Calculated properties

At the LAK on r2SCAN geometries level, an In atom (bonded to 5 O; 3.78 Å from the defect) at interstitial H (charge -1; as H on metal; nearest metals In at 1.8 Å, In at 2.0 Å, Ga at 3.1 Å, Ga at 3.5 Å and Ga at 3.7 Å) in amorphous indium gallium oxide with an atomic In:Ga ratio of 1:1 (remark: such values missed their lab check, which had only other elements; a learned potential made the glass; usually not the lowest form at this charge) shows a ¹¹⁵In quadrupolar coupling constant C_Q of -132 MHz. According to LAK on r2SCAN geometries, an In atom (with a share of the trapped electrons; neighbours O at 2.19, 2.21, 2.26, 2.29 and 2.44 Å; nearest metal Ga at 2.58 Å; 2.74 Å from the defect) at interstitial H (charge -1; as a hydroxyl; nearest metals Ga at 2.4 Å, In at 2.7 Å, Ga at 2.8 Å, Ga at 3.1 Å and Ga at 3.2 Å) in amorphous indium gallium oxide with an atomic In:Ga ratio of 1:2 (remark: such values missed their lab check, which had only other elements; a learned potential made the glass; metals trap two of the electrons, and in HSE06 such forms are almost never as stable as charge +1; includes a lasting rearrangement of the glass) has a ¹¹⁵In quadrupolar coupling constant C_Q of -190 MHz and a quadrupolar asymmetry parameter ηQ of 0.74. According to LAK on r2SCAN geometries, an In atom (with a share of the trapped electrons; neighbours O at 2.14, 2.19, 2.30, 2.31 and 2.33 Å; nearest metal Ga at 2.73 Å; 1.95 Å from the defect) at an O vacancy holding one H (charge -1; as H on metal; the missing O was bonded to 2 In and 1 Ga; nearest metals Ga at 1.6 Å, In at 1.9 Å, In at 2.4 Å, In at 3.1 Å and Ga at 3.1 Å) in amorphous indium gallium oxide with an atomic In:Ga ratio of 2:1 (remark: such values missed their lab check, which had only other elements; a learned potential made the glass; metals trap two of the electrons, and in HSE06 such forms are almost never as stable as charge +1) has a ¹¹⁵In quadrupolar coupling constant C_Q of 258 MHz and a quadrupolar asymmetry parameter ηQ of 0.35. At the LAK on r2SCAN geometries level, an In atom (bonded to 4 O; 3.09 Å from the defect) at interstitial H (charge -1; as a hydroxyl; nearest metals Zn at 2.4 Å, Zn at 2.5 Å, Zn at 2.5 Å, Zn at 2.6 Å and In at 3.0 Å) in amorphous In-Zn oxide (In:Zn = 2:1) (remark: such values missed their lab check, which had only other elements; a learned potential made the glass; it may ionize in a larger cell; metals trap two of the electrons, and in HSE06 such forms are almost never as stable as charge +1) shows a ¹¹⁵In quadrupolar coupling constant C_Q of -253 MHz. According to LAK on r2SCAN geometries, an In atom (bonded to 5 O; 3.80 Å from the defect) at an O vacancy holding one H (charge -1; as H on metal; the missing O was bonded to 2 In and 1 Ga; nearest metals In at 2.0 Å, In at 2.1 Å, Ga at 2.1 Å, Zn at 2.7 Å and Zn at 3.2 Å) in amorphous oxide with a metal composition of In:Ga:Zn = 2:1:1 (remark: such values missed their lab check, which had only other elements; a learned potential made the glass; it may ionize in a larger cell; metals trap two of the electrons, and in HSE06 such forms are almost never as stable as charge +1; the sign means little, as η is near 1) has a ¹¹⁵In quadrupolar coupling constant C_Q of -297 MHz. According to HSE06 on r2SCAN geometries, an In atom (bonded to 5 O; 2.87 Å from the defect) at interstitial H (charge +1; as a hydroxyl; nearest metals In at 2.6 Å, In at 2.8 Å, In at 2.9 Å, In at 2.9 Å and In at 3.1 Å) in amorphous indium zinc oxide with an atomic In:Zn ratio of 5:1 (remark: such values missed their lab check, which had only other elements; a learned potential made the glass) has a ¹¹⁵In quadrupolar coupling constant C_Q of -272 MHz. According to LAK on r2SCAN geometries, an In atom (bonded to 6 O; 3.21 Å from the defect) at an O vacancy (charge +2; the missing O was bonded to 2 In and 1 Ga; nearest metals Ga at 2.1 Å, In at 2.5 Å, In at 2.7 Å, In at 3.1 Å and In at 3.2 Å) in amorphous indium gallium oxide with an atomic In:Ga ratio of 3:1 (remark: such values missed their lab check, which had only other elements; a learned potential made the glass) has a ¹¹⁵In quadrupolar coupling constant C_Q of -195 MHz. At the LAK on r2SCAN geometries level, an In atom (bonded to 5 O and 1 H; to 5 O without the defect; 1.93 Å from the defect) at an O vacancy holding two H (charge 0; as two H on metals; the missing O was bonded to 3 In; nearest metals In at 1.9 Å, In at 2.3 Å, In at 2.4 Å, Zn at 3.2 Å and Zn at 3.3 Å) in amorphous indium zinc oxide with an atomic In:Zn ratio of 1:1 (remark: such values missed their lab check, which had only other elements; a learned potential made the glass; includes a lasting rearrangement of the glass) shows a ¹¹⁵In quadrupolar coupling constant C_Q of 214 MHz. According to r2SCAN, an In atom (bonded to 6 O; 2.80 Å from the defect) at an O vacancy holding two H (charge 0; as two H on metals; the missing O was bonded to 3 In and 1 Zn; nearest metals In at 2.0 Å, Zn at 2.3 Å, In at 2.5 Å, In at 2.5 Å and Zn at 2.6 Å) in amorphous oxide with a metal composition of In:Ga:Zn = 2:1:3 (remark: such values missed their lab check, which had only other elements; a learned potential made the glass) has a ¹¹⁵In quadrupolar coupling constant C_Q of -212 MHz and a quadrupolar asymmetry parameter ηQ of 0.53. According to r2SCAN, an In atom (bonded to 4 O at 2.03 to 2.10 Å) in amorphous oxide with a metal composition of In:Ga:Zn = 1:1:4 (quenched sample no. 5, free of defects) (remark: such values missed their lab check, which had only other elements; a learned potential made the glass) has a ¹¹⁵In quadrupolar coupling constant C_Q of -183 MHz and a quadrupolar asymmetry parameter ηQ of 0.51. At the r2SCAN level, an In atom (bonded to 6 O at 2.07 to 2.30 Å) in amorphous In-Ga-Zn oxide (In:Ga:Zn = 2:1:2) (defect-free, quenched sample 7) (remark: such values missed their lab check, which had only other elements; a learned potential made the glass) shows a ¹¹⁵In quadrupolar coupling constant C_Q of -134 MHz and a quadrupolar asymmetry parameter ηQ of 0.84. According to HSE06 on r2SCAN geometries, an In atom (bonded to 6 O; 3.45 Å from the defect) at an O vacancy (charge +2; the missing O was bonded to 1 In, 1 Ga and 2 Zn; nearest metals Ga at 2.3 Å, Zn at 2.3 Å, Zn at 2.5 Å, In at 2.6 Å and Zn at 3.1 Å) in amorphous oxide with a metal composition of In:Ga:Zn = 3:2:1 (remark: such values missed their lab check, which had only other elements; a learned potential made the glass) has a ¹¹⁵In quadrupolar coupling constant C_Q of 177 MHz.